{"compound": "O/Ru(1 ML)/Ir(111)", "method": "r2SCAN (VASP, four layers)", "O adsorption energy at 1/4 ML coverage [eV]": -3.06, "oxygen adsorption energy for the coverage step from 1/4 to 1/2 ML [eV]": -2.46, "differential E_ad of O (θ from 1/2 to 1 ML) [eV]": -1.94}
{"compound": "-2.5%-strained Al(1 ML)/Re(0001) surface with adsorbed oxygen", "method": "PET-MAD (a learned potential)", "O adsorption energy at 1/4 ML coverage [eV]": -5.45, "oxygen adsorption energy for the coverage step from 1/4 to 1/2 ML [eV]": -5.04, "differential E_ad of O (θ from 1/2 to 1 ML) [eV]": -5.93, "ω_⊥ of adsorbed O at θ = 1/4 ML [cm⁻¹]": 426}
{"compound": "O/Ag(1 ML)/Au(111)", "method": "PET-MAD (a learned potential)", "O adsorption energy at 1/4 ML coverage [eV]": -1.44, "oxygen adsorption energy for the coverage step from 1/4 to 1/2 ML [eV]": -0.249, "differential E_ad of O (θ from 1/2 to 1 ML) [eV]": 1.00, "ω_⊥ of adsorbed O at θ = 1/4 ML [cm⁻¹]": 372}
{"compound": "O/Zn(1 ML)/Ru(0001)", "method": "the mean of r2SCAN and BEEF-vdW", "O adsorption energy at 1/4 ML coverage [eV]": -1.83, "ω_⊥ of adsorbed O at θ = 1/4 ML [cm⁻¹]": 417, "energy change on swapping the surface and subsurface layers under oxygen [eV per atom]": 0.40}
{"compound": "O/Ru(1 ML)/Au(111)", "method": "RPA (GPAW)", "O adsorption energy at 1/4 ML coverage [eV]": -3.75, "oxygen adsorption energy for the coverage step from 1/4 to 1/2 ML [eV]": -3.12, "differential E_ad of O (θ from 1/2 to 1 ML) [eV]": -2.55}
{"compound": "O/Al(111) (ε = -4.5%)", "method": "r2SCAN (our DFT code, four layers)", "O adsorption energy at 1/4 ML coverage [eV]": -4.49, "oxygen adsorption energy for the coverage step from 1/4 to 1/2 ML [eV]": -4.50, "differential E_ad of O (θ from 1/2 to 1 ML) [eV]": -4.84, "work function change at 1/4 ML [eV]": -0.02, "ω_⊥ of adsorbed O at θ = 1/4 ML [cm⁻¹]": 444}
{"compound": "O on Au(111)", "method": "HSE06 (VASP)", "O adsorption energy at 1/4 ML coverage [eV]": 0.421, "work function change at 1/4 ML [eV]": 0.63}
{"compound": "O/Ag(111) (ε = +2%)", "method": "BEEF-vdW (VASP)", "O adsorption energy at 1/4 ML coverage [eV]": -0.284, "work function change at 1/4 ML [eV]": 1.21}
{"compound": "O on Os/Ru/Os(0001) (ε = +5%)", "method": "the mean of r2SCAN and BEEF-vdW", "O adsorption energy at 1/4 ML coverage [eV]": -3.01, "oxygen adsorption energy for the coverage step from 1/4 to 1/2 ML [eV]": -2.34, "differential E_ad of O (θ from 1/2 to 1 ML) [eV]": -1.83, "work function change at 1/4 ML [eV]": 0.02, "ω_⊥ of adsorbed O at θ = 1/4 ML [cm⁻¹]": 435, "energy change on swapping the surface and subsurface layers under oxygen [eV per atom]": -0.17}
{"compound": "O on Pt/Ir/Pt(111) (ε = +6%)", "method": "PET-MAD (a learned potential)", "O adsorption energy at 1/4 ML coverage [eV]": -2.46, "oxygen adsorption energy for the coverage step from 1/4 to 1/2 ML [eV]": -1.98, "differential E_ad of O (θ from 1/2 to 1 ML) [eV]": -1.10, "ω_⊥ of adsorbed O at θ = 1/4 ML [cm⁻¹]": 363}
{"compound": "O on Pt(111)", "method": "BEEF-vdW (VASP, free layers: 2, k points: 12, layers: 4)", "O adsorption energy at 1/4 ML coverage [eV]": -0.944, "work function change at 1/4 ML [eV]": 0.16}
{"compound": "oxygen on Tc_ML/Ru/Pd(111)", "method": "PET-MAD (a learned potential)", "O adsorption energy at 1/4 ML coverage [eV]": -4.46, "oxygen adsorption energy for the coverage step from 1/4 to 1/2 ML [eV]": -4.23, "differential E_ad of O (θ from 1/2 to 1 ML) [eV]": -3.96, "ω_⊥ of adsorbed O at θ = 1/4 ML [cm⁻¹]": 521}
{"compound": "O on V(110)", "method": "RPA (GPAW)", "O adsorption energy at 1/4 ML coverage [eV]": -5.03, "oxygen adsorption energy for the coverage step from 1/4 to 1/2 ML [eV]": -4.55, "differential E_ad of O (θ from 1/2 to 1 ML) [eV]": -3.48}
{"compound": "O/Nb(110) (ε = +3%)", "method": "PET-MAD (a learned potential)", "O adsorption energy at 1/4 ML coverage [eV]": -5.96, "oxygen adsorption energy for the coverage step from 1/4 to 1/2 ML [eV]": -5.81, "differential E_ad of O (θ from 1/2 to 1 ML) [eV]": -5.27, "ω_⊥ of adsorbed O at θ = 1/4 ML [cm⁻¹]": 471}
{"compound": "O/W(110) (ε = +1%)", "method": "r2SCAN (our DFT code, free layers: 2, layers: 4)", "O adsorption energy at 1/4 ML coverage [eV]": -4.39, "work function change at 1/4 ML [eV]": -0.24}
{"compound": "oxygen on Pt_ML/Ir/W(110)", "method": "PET-MAD (a learned potential)", "O adsorption energy at 1/4 ML coverage [eV]": -1.99, "oxygen adsorption energy for the coverage step from 1/4 to 1/2 ML [eV]": -1.55, "differential E_ad of O (θ from 1/2 to 1 ML) [eV]": 0.142, "ω_⊥ of adsorbed O at θ = 1/4 ML [cm⁻¹]": 401}
{"compound": "oxygen on Re(0001) at +2% strain", "method": "r2SCAN (our DFT code, four layers)", "O adsorption energy at 1/4 ML coverage [eV]": -3.98, "oxygen adsorption energy for the coverage step from 1/4 to 1/2 ML [eV]": -3.86, "differential E_ad of O (θ from 1/2 to 1 ML) [eV]": -3.38, "ω_⊥ of adsorbed O at θ = 1/4 ML [cm⁻¹]": 523}
{"compound": "+1.2%-strained Re(1 ML)/Ru(0001) surface with adsorbed oxygen", "method": "PET-MAD (a learned potential)", "O adsorption energy at 1/4 ML coverage [eV]": -4.38, "oxygen adsorption energy for the coverage step from 1/4 to 1/2 ML [eV]": -4.43, "differential E_ad of O (θ from 1/2 to 1 ML) [eV]": -3.82, "ω_⊥ of adsorbed O at θ = 1/4 ML [cm⁻¹]": 526}
{"compound": "O/Ir(111) (ε = +3.5%)", "method": "HSE06 (VASP)", "O adsorption energy at 1/4 ML coverage [eV]": -1.60, "oxygen adsorption energy for the coverage step from 1/4 to 1/2 ML [eV]": -1.09, "differential E_ad of O (θ from 1/2 to 1 ML) [eV]": -0.852, "work function change at 1/4 ML [eV]": 0.10}
{"compound": "O adsorbed on monolayer Ru on Zn/Ag(111) under -2% strain", "method": "the mean of r2SCAN and BEEF-vdW", "O adsorption energy at 1/4 ML coverage [eV]": -3.47, "oxygen adsorption energy for the coverage step from 1/4 to 1/2 ML [eV]": -3.14, "differential E_ad of O (θ from 1/2 to 1 ML) [eV]": -2.30, "work function change at 1/4 ML [eV]": 0.20, "ω_⊥ of adsorbed O at θ = 1/4 ML [cm⁻¹]": 479, "energy change on swapping the surface and subsurface layers under oxygen [eV per atom]": 0.25}
{"compound": "O on Pt/V/Pt(111) (ε = +1%)", "method": "PET-MAD (a learned potential)", "O adsorption energy at 1/4 ML coverage [eV]": -0.953, "oxygen adsorption energy for the coverage step from 1/4 to 1/2 ML [eV]": -0.642, "differential E_ad of O (θ from 1/2 to 1 ML) [eV]": 0.644, "ω_⊥ of adsorbed O at θ = 1/4 ML [cm⁻¹]": 366}
{"compound": "O on Pt/Ag/Pt(111) (ε = +2%)", "method": "PET-MAD (a learned potential)", "O adsorption energy at 1/4 ML coverage [eV]": -2.33, "oxygen adsorption energy for the coverage step from 1/4 to 1/2 ML [eV]": -1.41, "differential E_ad of O (θ from 1/2 to 1 ML) [eV]": -0.0574, "ω_⊥ of adsorbed O at θ = 1/4 ML [cm⁻¹]": 413}
{"compound": "oxygen on Sc(0001) at +3% strain", "method": "PET-MAD (a learned potential)", "O adsorption energy at 1/4 ML coverage [eV]": -7.55, "oxygen adsorption energy for the coverage step from 1/4 to 1/2 ML [eV]": -7.22, "differential E_ad of O (θ from 1/2 to 1 ML) [eV]": -7.18, "ω_⊥ of adsorbed O at θ = 1/4 ML [cm⁻¹]": 385}
{"compound": "O/Tl(0001) (ε = +1%)", "method": "PET-MAD (a learned potential)", "O adsorption energy at 1/4 ML coverage [eV]": -2.49, "oxygen adsorption energy for the coverage step from 1/4 to 1/2 ML [eV]": -2.70, "differential E_ad of O (θ from 1/2 to 1 ML) [eV]": -1.13, "ω_⊥ of adsorbed O at θ = 1/4 ML [cm⁻¹]": 169}